Calculated properties

1. baddeleyite-type hafnium(IV) oxide, pair made of La at the Hf position and Nb at the Hf position, lowest-energy structure taken separately for each charge: HSE06 (remark: the supercell may bias an open shell's anisotropy; its two charges lie on unlike sites or axes; it may have changed its form; not checked against measurements) thermodynamic transition level ε(0/-1) relative to the valence band maximum under -2% biaxial strain in the (001) plane 4.218 eV
2. hafnium zirconate (#7), pair made of Si at the Hf position and Ta at the Hf position, ordered alloy, lowest-energy configuration for each charge state: HSE06 (remark: its two charges lie on unlike sites or axes; it may have changed its form; not checked against measurements) thermodynamic transition level ε(+1/-1) relative to the valence band maximum under -2% biaxial strain in the (001) plane 5.020 eV